Calculated properties

[rMS-RPBEl] Ca₅Mg in #123, (110) surface, thickness t = 11.1 Å: work function = 2.74 eV
[DFT-PBEsol] Ti₂Pd₅ in #15, (001) surface, thickness t = 7.1 Å: work function = 4.18 eV
[DFT-PBEsol] D022 NbAl₃, (100) surface, thickness t = 5.7 Å: work function = 4.46 eV
[hybrid DFT (HSE06)] La₂Ni₃Si₂, thin (001)-oriented layer, thickness t ≈ 12 Å (ordered-cell indices), Cu substitution at the outermost Ni sites: work function = 3.49 eV
[MS-B86bl] SrPtSb in #187, (112̄0) surface, thickness t = 4.5 Å: work function = 3.62 eV
[DFT (r2SCAN)] MgNi₃ in #194, (0001) surface, thickness t = 8.2 Å: work function = 4.35 eV
[r2SCAN+SOC] AuCu₂In₄ in #12, (100) surface, thickness t = 3.6 Å: work function = 4.02 eV
[HISS+SOC] Ni₂SnSb in #59, (100) surface, thickness t = 11.9 Å: work function = 4.82 eV
[DFT (r2SCAN)] La5PSb4 in I4/mmm, (001) surface, 15.9 Å film: work function = 3.78 eV
[DFT (r2SCAN)] PtS₂ in #227, (001) surface, thickness t = 7.5 Å: work function = 5.60 eV
[vdW-DF-C09] Ti₅Co₃Al₂ in #123, (110) surface, thickness t = 8.1 Å (remark: doubtful): work function = 3.90 eV
[DFT (r2SCAN)] Co₃Ni₃Cu in #176, (101̄0) surface, thickness t = 11.3 Å: work function = 4.51 eV
[r2SCAN+rVV10] IrAl3 in P63/mmc, (0001) surface, 15.5 Å film: work function = 3.80 eV
[DFT (r2SCAN)] SrAgIn₂ in #166, (112̄0) surface, thickness t = 7.0 Å: work function = 3.65 eV
[hybrid DFT (HSE06)] Au13Cu2 in P-1, (100) surface, 9.9 Å film: work function = 4.94 eV
[DFT (r2SCAN)] cubic TiAl₃, (111) surface, thickness t = 6.8 Å: work function = 4.58 eV
[DFT (r2SCAN)] LaScNi₂Si₂, thin (112̄0)-oriented layer, thickness t ≈ 8 Å (ordered-cell indices), Lu substitution at the outermost La sites: work function = 4.18 eV
[DFT-PBEsol] TiCo₃ in #166, (0001) surface, thickness t = 18.4 Å: work function = 4.86 eV
[DFT-PBEsol] W₆Ag in #148, (101̄0) surface, thickness t = 10.3 Å: work function = 4.75 eV
[MS1] ordered Ba₀.₅Sr₀.₅AgZn in #164, (112̄0) surface, thickness t = 9.2 Å: work function = 2.90 eV
[DFT (r2SCAN)] Sr₂PtIn₆ in #164, (101̄0) surface, thickness t = 17.1 Å: work function = 3.11 eV
[hybrid DFT (HSE06)] ordered InAs₀.₂Sb₀.₈ in #166, (112̄0) surface, thickness t = 8.4 Å: work function = 4.68 eV
[DFT-PBEsol] AgAl3 in P4/nmm, (110) surface, 4.1 Å film: work function = 4.47 eV
[DFT-PBEsol] VPd₇ in #139, (100) surface, thickness t = 3.9 Å: work function = 5.02 eV
[DFT (r2SCAN)] Mg₃Zr₄ in #176, (0001) surface, thickness t = 9.9 Å: work function = 4.04 eV
[DFT (r2SCAN)] Ca₄Se₃ in #166, (101̄1) surface, thickness t = 10.6 Å (remark: doubtful: the cells may differ in a second way, such as a distortion that only some of them made, so their differences needn't come from the stated change): work function = 3.80 eV
[DFT-PBEsol] FeCo₆Ga₅ in #65, (010) surface, thickness t = 6.0 Å: work function = 4.88 eV
[hybrid DFT (HSE06)] Ti₃Al₇ in #12, (110) surface, thickness t = 15.0 Å: work function = 3.99 eV
[r2SCAN+rVV10] Co₂PtNi in #139, (100) surface, thickness t = 5.4 Å: work function = 4.90 eV
[DFT (r2SCAN)] BaLaTe₂ in #166, (101̄0) surface, thickness t = 4.0 Å: work function = 2.65 eV
[HSE12s] Ta₂Si in #62, (100) surface, thickness t = 16.8 Å: work function = 3.69 eV
[DFT-PBEsol] LaPd₂SbP in #129, (100) surface, thickness t = 6.7 Å: work function = 4.10 eV